* SrMg2O3 in Immm, (001) surface, ending in SrO over Mg, from the bulk band edges: r²SCAN EA -0.03 eV
* (112̄2)-oriented HoHSe surface in P6̄m2, terminated by a half-occupied layer of HoHSe, with HoHSe beneath, from the bulk band edges: HSE (remark: 4f levels left out) EA 2.48 eV
* (100)-oriented Sn₆SiO₈ surface in F4̄3m, terminated by a half-occupied layer of Sn, with 2 O beneath, from the bulk band edges: HSE EA 2.45 eV
* (001)-oriented CuZn₂As₂O₈ surface in P1̄, O-terminated, with O and Zn beneath, from the bulk band edges: r²SCAN EA 5.93 eV
* Sr7CaPt2O12 in R32, (02-21) surface, ending in O (out of Sr2O2) over O and Sr, from the bulk band edges: HSE EA 1.21 eV
* (101)-oriented zircon-type VLuO₄ surface in I4₁/amd, Lu-terminated, with 2 O beneath, from the bulk band edges: HSE EA 2.56 eV
* (312̄)-oriented Ca₄SrSe₅ surface in C2/m, Ca4SrSe5-terminated, with Ca4SrSe5 beneath, from the bulk band edges: r2SCAN+rVV10 EA 2.42 eV
* Sc2O3 in R-3c, (0001) surface, ending in Sc over 3 O, from the bulk band edges: r²SCAN EA 0.14 eV
* (101̄)-oriented CoMnP₂O₈ surface in P2₁/m, terminated by 2 O, with O beneath, from the bulk band edges: HSE EA 6.60 eV
* (110)-oriented half-Heusler IrTiSb surface, IrTiSb-terminated, with IrTiSb beneath, from the bulk band edges: r²SCAN EA 3.48 eV
* (001)-oriented α-Al₂SrO₄ surface, Sr-terminated, with O beneath, from the bulk band edges: HSE EA 0.13 eV
* (011)-oriented Sb₂S₃ surface in P2₁/m, S-terminated, with S and S beneath, from the bulk band edges: r2SCAN+rVV10 EA 4.63 eV
* Al2Si2O7 in C2/c, (001) surface, ending in Al over 2 O, from the bulk band edges: HSE EA 0.62 eV
* (101̄)-oriented Bi₃AsSe₃ surface in P2₁/m, terminated by a half-occupied layer of Bi, with Se, a half-occupied layer of As, a half-occupied layer of Bi and Bi beneath, from the bulk band edges: r2SCAN+rVV10 EA 3.76 eV
* (100)-oriented Zn₄SeS₃ surface in P4̄3m, terminated by a half-occupied layer of Zn, with 2 S beneath, from the bulk band edges: r²SCAN EA 3.39 eV
* AsS2 in P-1, (-111) surface, ending in AsS over S, from the bulk band edges: HSE EA 3.62 eV